| formula | space group | theory | remark | result |
|---|---|---|---|---|
| Nb3BeC | Cmcm, No. 63 | r2SCAN+rVV10 with HSE06's edges | - | n-type Schottky barrier height on GaN(10−10) (r2SCAN+rVV10 with HSE06 band edges) 1.20 eV; hole barrier height Φh of the Schottky contact to GaN(10−10), calculated with r2SCAN+rVV10 and HSE06 band-edge positions 2.05 eV |
| cubic CaF2 (111) on a cubic AgCl (100) substrate, coincidence cell 2 | - | r2SCAN+rVV10 | - | work of separation W_sep 0.369 J m⁻²; shortest interfacial contact distance 2.68 Å; dipole potential step across the interface -0.370 eV |
| cubic KF (100)/cubic Cu3NbS4 (100) interface | - | r2SCAN+rVV10 with HSE06 band edges | - | valence-band edge of KF above that of Cu3NbS4 -3.01 eV; conduction-band edge of KF above that of Cu3NbS4 2.81 eV |
| cubic CaS (100)/monoclinic Bi2In4S9 (100) interface | - | r2SCAN+rVV10 with HSE06 band edges | - | valence-band edge of CaS above that of Bi2In4S9 0.801 eV; conduction-band edge of CaS above that of Bi2In4S9 1.89 eV |
| InGaN (In content 12.5%)/AlGaN (Al content 25%) heterostructure (substrate: GaN(0001)) | - | HSE06 with spin–orbit coupling | - | conduction-band edge of Al0.25Ga0.75N above that of In0.125Ga0.875N 0.628 eV; calculated energy gap of In0.125Ga0.875N 2.75 eV; calculated energy gap of Al0.25Ga0.75N 3.68 eV |
| SrLa5Al5MoO18 | P4mm, No. 99 | r²SCAN | - | cell volume per atom 11.2 Å^3/atom |
| Mo7C3 | P63 | r²SCAN | - | net magnetic moment μ 0.00 μ_B/atom |
| cubic Pt (110) on a tetragonal CaWO4 (112) substrate, coincidence cell 3 | - | r2SCAN+rVV10 | this method failed a lab check: work of separation | work of separation W_sep 0.852 J m⁻² |
| orthorhombic InGaN2 (110) [wurtzite (10-10)] on a tetragonal K2PtCl4 (201) substrate | - | r2SCAN+rVV10 | - | work of separation W_sep 0.499 J m⁻²; shortest interfacial contact distance 2.59 Å; dipole potential step across the interface 1.18 eV |
| LaAl12O19 | P63/mmc, No. 194 | r²SCAN | - | net magnetic moment μ 0.02 μ_B/atom |
| TiN(001) on LiTaO3(11−20) (lithium niobate structure) | - | r2SCAN+rVV10 | - | interfacial distance 1.91 Å |
| Fm-3m Li3Sb(110) on Fd-3m Si(110) | - | r2SCAN+rVV10 with HSE06 band edges | - | valence-band edge of Li3Sb above that of Si 0.161 eV; conduction-band edge of Li3Sb above that of Si 0.0738 eV |